Calculated properties

Mo self-adatom on Mo(110) with 25 at.% W in the outermost layer; r²SCAN+rVV10 (remark: the added element's arrangement is assumed); adatom–Mo bond length (shortest) at the lowest-barrier diffusion transition state 2.34 Å; height above the topmost atom of the clean surface at the saddle point of the lowest-barrier hop 1.82 Å; Bader charge at the transition state of the lowest-barrier hop -0.04 e; adatom spin moment magnitude (Hirshfeld) at the lowest-barrier hopping saddle point 0.00 Bohr magnetons